* orthorhombic Nb3N2 (Immm), temperature: 60: Boltzmann equation in the hybrid HSE06 average phonon linewidth as a percentage of frequency at 60 K from a BTE calculation at the HSE06 level 0.04 %, fractional contribution of the wave-like channel to κph at T = 60 K (BTE, HSE06 force constants) 0.00 %